Calculated properties

## Cl₄I₂Rb₂Sn (I4/mmm, #139)
DFT (r2SCAN) results
hole mass (harmonic mean over directions): 1.178 m_e
median energy of the optical transitions: 8.221 eV